Task: estimate the PW91 result for LiCaPb2 (space group F-43m).
Answer: ΔEf -0.3 eV/atom

Q: What does PBE+D3(BJ) give for NbWMo2S8 (space group P3m1) (uniaxially strained by -0.75% along [1-100])?
A: The theoretical bandgap energy is 0.0 eV.

Q: What does PET-OMAD-S (machine-learned potential) give for Sn3GeSi2N8 (space group C2) (uniaxially strained by +1.6% along [010])?
A: The V/N is 12 Å3/atom.

Q: What does PBE+D3(BJ) give for Ti2VS4Se2 (space group P3m1)?
A: The net spin moment is 0.1 μB per atom.

Q: What does PBEsol give for WZrS4 (space group C2) (remark: doubtful: it includes the strain energy of another functional's geometry)?
A: The ΔEf is -0.7 eV/atom.

Q: What does r2SCAN give for calcite-type SrCO3 (space group R-3c) (uniaxially strained by -1.5% along [1-100])?
A: The energy difference ΔE with respect to the unstrained lattice is 0.609 meV per atom and the uniaxial stress σ (positive in tension) is -0.814 GPa.

Task: estimate the PET-OMat-S (machine-learned potential) result for Y4CdAs4S (space group R3m).
Answer: min. optical phonon freq. at Γ (imag. as negative) 15.46 cm-1

Q: What does SevenNet-l3i5 (machine-learned potential) give for YSc2GaN4 (space group R-3m) (R-3m configuration, 40% heteroatomic pairs)?
A: The ΔE relative to the R3m ordered structure (20% unlike pairs) is 14.23 meV per atom.

Q: What does PBE give for α-WC (constrained to the WN lattice)?
A: The min. optical phonon freq. at Γ (imag. as negative) is 547.5 cm-1.

Q: What does PBEsol give for GaAlAs2 (space group P3m1) (-2.4% biaxial strain in the (0001) plane, other dimensions held)?
A: The min. optical phonon freq. at Γ (imag. as negative) is 55.33 cm-1.

Q: What does LDA give for TiTaNbC3 (space group P3m1) (+1.5% biaxial strain in the (10-10) plane)?
A: The c lattice constant is 7.665 Å, the crystal density is 9.285 g cm⁻³, the average nearest-neighbor distance ⟨dNN⟩ is 2.177 Å, the d_min(Ti–first shell) is 2.154 Å, the maximum distance from Ti to its first-shell neighbors is 2.199 Å and the strain component in the direction normal to (10-10) is -0.909 %.

Task: estimate the PBE+D3(BJ) result for ZrReS4 (space group P-6m2).
Answer: density of electronic states g(E) within roughly 0.2 eV on either side of the Fermi level 0.588 states/eV per atom

Task: estimate the PBEsol result for W2MoCrN4 (space group P-3m1) (uniaxially strained by -2% along [0001]) (remark: doubtful).
Answer: V/N 9 Å3/atom

Q: What does GFN1-xTB (tight binding) give for Ag2IBr (space group Imma)?
A: The ΔE vs. P4/nmm order is -8.346 meV per atom.

Q: What does PBE give for ZrVFe (space group Amm2)?
A: The V/N is 15 Å3/atom.

Q: What does PBEsol give for Sc2MnO3S (space group P-6m2) (remark: doubtful)?
A: The V/N is 15 Å3/atom.